Computed values

Ir_4 on clean α-Al2O3(0001), unreacted on the surface by HSE06+D3(BJ)//r2SCAN+rVV10 (remark: the same calculation in r2SCAN+rVV10 missed its lab check; the program warned about an electronic state; the flat form isn't level) → energy of the heaped or upright form less the flat-lying form -0.06 eV
Al_4 on clean MgO(100), unreacted on the surface by r2SCAN+rVV10 (remark: this method missed its lab check) → energy of the heaped or upright form less the flat-lying form 0.75 eV
Pt_2 on clean GaN(10-10), unreacted on the surface by GGA-PBEsol (remark: the same calculation in r2SCAN+rVV10 missed its lab check) → energy of the heaped or upright form less the flat-lying form 1.72 eV
a 5-atom Pd cluster on bare θ-TaN(0001), ending in Ta, unreacted with the surface by GGA-PBEsol (remark: the same calculation in r2SCAN+rVV10 missed its lab check; a larger cell may hold a lower, longer shape) → energy of the heaped or upright form less the flat-lying form 2.45 eV
cluster of 2 Rh atoms on freestanding single-layer MoS2 with one S vacancy per 16 top-layer S sites, unreacted on the surface by r2SCAN+rVV10 (remark: this method missed its lab check; only one of the forms has an atom in the vacancy) → energy of the heaped or upright form less the flat-lying form 3.31 eV
Cu_n cluster (n = 4) on Si(100)-(2×1) precovered with one OH + H pair per dimer, all OH on a single side of the dimer row, unreacted on the surface by GGA-PBEsol (remark: the same calculation in r2SCAN+rVV10 missed its lab check; an atom lies within the surface; may include a change of the surface itself; rests on an intact structure that is metastable against reacting with the surface; the flat form isn't level) → energy of the heaped or upright form less the flat-lying form -0.10 eV
iron cluster (n = 3) on a monolayer WSe2 support, unreacted on the surface by r2SCAN+rVV10 (remark: this method missed its lab check; the flat form isn't level) → energy of the heaped or upright form less the flat-lying form -0.07 eV
a 5-atom Rh cluster on Ag(111), unreacted with the surface by r2SCAN+rVV10 (remark: this method missed its lab check) → energy of the heaped or upright form less the flat-lying form 0.24 eV
Cu_6 on α-cristobalite SiO2(101) with 4.9 Cl/nm², unreacted on the surface by HSE06+D3(BJ)//r2SCAN+rVV10 (remark: the same calculation in r2SCAN+rVV10 missed its lab check; the flat form isn't level) → energy of the heaped or upright form less the flat-lying form -0.39 eV
a 6-atom Nb cluster on Ru(0001), unreacted with the surface by RPBE (remark: the same calculation in r2SCAN+rVV10 missed its lab check; a larger cell may hold a lower, longer shape) → energy of the heaped or upright form less the flat-lying form 1.31 eV
Ag_4 on TiN(111):O, with O in all sites of the next N layer, unreacted on the surface by r2SCAN+rVV10 (remark: this method missed its lab check; an idealized termination) → energy of the heaped or upright form less the flat-lying form -0.50 eV
homoepitaxial Co cluster of 4 atoms on Co(0001), unreacted on the surface by r2SCAN+rVV10 (remark: this method missed its lab check) → energy of the heaped or upright form less the flat-lying form 1.13 eV
Co6 cluster adsorbed on graphene, unreacted on the surface by GGA-PBEsol (remark: the same calculation in r2SCAN+rVV10 missed its lab check) → energy of the heaped or upright form less the flat-lying form -2.36 eV
clean m-HfO2(-111) surface with an adsorbed Sb_5 cluster, unreacted on the surface by GGA-PBEsol (remark: the same calculation in r2SCAN+rVV10 missed its lab check) → energy of the heaped or upright form less the flat-lying form -0.38 eV
adsorbed Ir 2-mer on clean rutile-type TiO2(110), unreacted on the surface by HSE06+D3(BJ)//r2SCAN+rVV10 (remark: the same calculation in r2SCAN+rVV10 missed its lab check; depends on the slab's thickness) → energy of the heaped or upright form less the flat-lying form 1.43 eV
Cu_6 on monolayer h-BN, unreacted on the surface by GGA-PBEsol (remark: the same calculation in r2SCAN+rVV10 missed its lab check; the flat form isn't level) → energy of the heaped or upright form less the flat-lying form -0.39 eV
Mo(110)-supported Bi3 cluster, unreacted on the surface by r2SCAN+rVV10 (remark: this method missed its lab check) → energy of the heaped or upright form less the flat-lying form 3.21 eV
manganese cluster (n = 2) on a monolayer WS2 support, unreacted on the surface by rev-vdW-DF2 (remark: the same calculation in r2SCAN+rVV10 missed its lab check; rests on an intact structure that is metastable against reacting with the surface; the heaped form may be barely stable, or a saddle; its magnetic state differs between methods) → energy of the heaped or upright form less the flat-lying form 0.50 eV
Ag_4 on clean InP(110), unreacted on the surface by HSE06+D3(BJ)//r2SCAN+rVV10 (remark: the same calculation in r2SCAN+rVV10 missed its lab check; an atom lies within the surface; the flat form isn't level) → energy of the heaped or upright form less the flat-lying form -0.10 eV
Mo_6 on clean TaC(100), unreacted on the surface by RPBE (remark: the same calculation in r2SCAN+rVV10 missed its lab check; a larger cell may hold a lower, longer shape) → energy of the heaped or upright form less the flat-lying form 0.74 eV
Cu(111)-supported Ta5 cluster, unreacted on the surface by GGA-PBEsol (remark: the same calculation in r2SCAN+rVV10 missed its lab check) → energy of the heaped or upright form less the flat-lying form -0.24 eV
Ir(111)-supported Ru4 cluster, unreacted on the surface by r2SCAN+rVV10 (remark: this method missed its lab check) → energy of the heaped or upright form less the flat-lying form 1.40 eV
Rh(111)-supported Ni6 cluster, unreacted on the surface by RPBE (remark: the same calculation in r2SCAN+rVV10 missed its lab check; the program warned about an electronic state) → energy of the heaped or upright form less the flat-lying form 0.87 eV
Ru_2 on β-Si3N4(10-10) (4.5 NH2 nm⁻² and 4.5 NH nm⁻²), unreacted on the surface by HSE06+D3(BJ)//r2SCAN+rVV10 (remark: the same calculation in r2SCAN+rVV10 missed its lab check; may include a change of the surface itself; a lower flat form between the capping groups may have been missed) → energy of the heaped or upright form less the flat-lying form -0.10 eV
Ag_5 on clean TiC(100), unreacted on the surface by RPBE (remark: the same calculation in r2SCAN+rVV10 missed its lab check) → energy of the heaped or upright form less the flat-lying form -0.17 eV
Ti(0001)-supported Au6 cluster, unreacted on the surface by RPBE (remark: the same calculation in r2SCAN+rVV10 missed its lab check; the slab's magnetism may be an artefact) → energy of the heaped or upright form less the flat-lying form 1.43 eV
Cu_3 cluster on H-terminated Si0.5Ge0.5(100)-(2×1) (one H per dimer atom), unreacted on the surface by GGA-PBEsol (remark: the same calculation in r2SCAN+rVV10 missed its lab check; rests on an intact structure that is metastable against reacting with the surface; the flat form isn't level) → energy of the heaped or upright form less the flat-lying form 0.51 eV